DFT results

PBEsol gives the (100) face of orthorhombic In$_{2}$GaAs$_{3}$ (space group Cmc2$_{1}$, no. 36) (film thickness 12.3 Å) an EA of 4.15 eV.